| Compound | Space group | Case | Theory | Remark | Result |
|---|---|---|---|---|---|
| Hf4GaAlN2 | P-6m2 | - | PBEsol | - | volume 15.3 Å³/atom |
| Cs$_2$PbBrI$_3$ | Immm | -0.8% biaxial strain in the (001) plane | SevenNet-l3i5+D3(BJ) (machine-learned potential) | - | energy relative to the unstrained cell 0.708 meV/atom; mean in-plane stress, positive in tension -0.286 GPa |
| 1T-TiSe2 | P-3m1 | +1.2% uniaxial strain along [1-100] | LDA | - | density of states within about 0.2 eV of the Fermi level 0.341 states/eV per atom; mean Fermi velocity 4.336 10⁵ m/s; energy relative to the unstrained cell 0.869 meV/atom; uniaxial stress, positive in tension 1.306 GPa |
| Cs$_4$Ag$_2$CuAuTe$_4$ | Imm2 | - | MACE-MPA-0 (machine-learned potential) | - | volume 37.8 Å³/atom |
| Rh$_3$AuZn$_2$ | P4/mmm | - | PET-OMAD-S (machine-learned potential) | - | highest zone-centre vibration of the computed cell 255.9 cm⁻¹ |
| Ti$_3$NiPd$_2$Ge$_3$ | Amm2 | +1.5% uniaxial strain along [100] | MACE-MPA-0 (machine-learned potential) | without LO-TO splitting | highest zone-center phonon frequency 254 cm-1 |
| Rh | P6$_3$/mmc | -2% biaxial strain in the (0001) plane | HSE06 | - | density of states within about 0.2 eV of the Fermi level 1.067 states/eV per atom |
| HfPdCuSn | F$\bar{4}$3m | - | HSE06 | - | bulk modulus 145 GPa |
| Sc$_2$BiO$_2$ | I4/mmm | - | PBEsol | - | density of states within about 0.2 eV of the Fermi level 0.114 states/eV per atom; shear modulus (Hill average) 37.80 GPa; Young's modulus (Hill average) 98.69 GPa; elastic constant C11 166.8 GPa; elastic constant C12 89.30 GPa; elastic constant C13 34.91 GPa |
| YAgSe2 | C2/m | - | MVS | - | mean electron effective mass 0.78 m_e |
| MgCuO₂ | #67 | -3% uniaxial strain along [010] | PBEsol+U | - | density of states within about 0.2 eV of the Fermi level 0.238 states/eV per atom |
| MoSi | P2$_1$3 | - | PBEsol+DMFT | - | largest lasting moment of a d shell in the paramagnet 0.138 μB; largest instantaneous moment of a d shell 1.744 μB; mass enhancement of the quasiparticles 1.122 |